DFT (PBE) gives the (010) surface of Pb6SSe5 [C2/m] (19.7 Å film) a surface energy γ of 0.33 J m-2.
PET-MAD-S 1.6 (machine-learned potential) gives the EuGe2-type CaSi$_{2}$(11$\bar{2}$0) surface (9.7 Å thick film) a surface energy γ of 0.77 J m-2.